Computed values

Crystal	Space group	Case	Theory	Remark	Substitution energy [eV]
cubic ScWF6	Fm-3m	Ta on the W site (TaW), 1 in every 4 substituted	DFT (PBEsol)	doubtful: a missing or small moment may come from starting with too little spin, or none	-3.24